Simulation summary

1. Au5Sn (R32), applied [0001]–[1-100] shear of +4.5%: DFT-LDA computed energy gap 0.00 eV [measured: unstrained Au5Sn (R32): band gap = 0 eV (a metal, no gap)]
2. ordered BaZnGe0.5Sn0.5 (P-6m2): LAK computed energy gap 0.00 eV
3. Sr2STe (P4/nmm): DD-r2SCANH computed energy gap 3.45 eV
4. C40 CrSi2 (P6_222), +1.5% (0001) biaxial strain: MVS computed energy gap 0.25 eV [measured: unstrained CrSi2 (C40 hexagonal, P6222): band gap = 0.35 eV (indirect)]
5. C16H4F6P2Se2 (P-1): mTASK computed energy gap 1.92 eV
6. cubic Pb2ScTaO6: HSE computed energy gap 3.67 eV
7. ordered MgZnSi0.5Ge0.5O4 (Cm): HSE06@PBE computed energy gap 3.92 eV
8. Co2Zn2CdSn (Amm2), with the lattice vectors of Co2Zn2SnGe: GGA-PBEsol computed energy gap 0.00 eV
9. Mn4C2PSe (P-6m2): HSE computed energy gap 0.00 eV
10. InAl3Sb2As2 (R3m), -2.25% biaxial strain in the (0001) plane: HSE computed energy gap 0.36 eV
11. C14H14NiO16 (P-1): HSE computed energy gap 3.54 eV
12. ψ-Au3In2, +1.6% equibiaxial strain in (10-10), other strain components zero: GGA-PBEsol computed energy gap 0.00 eV
13. ordered AgInS1.5Te0.5 (C2): M06 computed energy gap 1.73 eV
14. CsRb2MnO4 (I-4), with the lattice vectors of CsRb2ReO4: GW (G₀W₀@r2SCAN) computed energy gap 3.24 eV
15. NbVN (P4/nmm): r2SCAN+rVV10 computed energy gap 0.00 eV
16. LiTiCoSn (F-43m), with the lattice vectors of LiTiRhSn: HSE computed energy gap 1.37 eV
17. ordered CoGe0.4Si0.6 (P2/m): r2SCAN+rVV10 computed energy gap 0.00 eV
18. Sb2S7 (P-1), -3% (001) biaxial strain: r2SCAN+D3(BJ) computed energy gap 1.23 eV
19. UFe2P2 (P4/nmm), +1.5% equibiaxial strain in (001), other strain components zero: optB86b-vdW computed energy gap 0.00 eV
20. Li2MgI4 (Cmmm): rSCAN computed energy gap 4.02 eV
21. ordered In0.75Al0.25Sb (P2/m), applied [100]–[010] shear of +1.2%: OFR2 computed energy gap 0.00 eV
22. MnC18N5H16O4 (P-1), uniaxially strained by +1.5% along [001]: r²SCAN computed energy gap 1.32 eV
23. InGa3BSb5 (R3m): MGGAC computed energy gap 0.00 eV
24. MgYRh2Ga2 (P-3m1): HSE computed energy gap 0.00 eV
25. ordered Cd0.25Zn0.5Hg0.25Se0.75Te0.25 (Cc): TASK computed energy gap 1.30 eV
26. ordered Ba1.5Sr0.5NiAsO6 (P-4m2): r²SCAN computed energy gap 0.00 eV
27. Sr2BiSbO6 (C2/m): HSE06@PBE computed energy gap 3.02 eV
28. Ga6AlP6Sb (R3m): HSE computed energy gap 0.64 eV
29. C9H8INO2S (P-1), pressure: 3 GPa: HSE06+D3(BJ) computed energy gap 3.36 eV
30. V4ZnSnC2 (P-6m2): BEEF-vdW computed energy gap 0.00 eV
31. rock-salt InN (Fm-3m): HSE computed energy gap 0.95 eV [measured: InN (phase not stated): band gap = 0.7 eV (typical value)]
32. Hf2OBr5 (I4/mmm): HSE computed energy gap 0.00 eV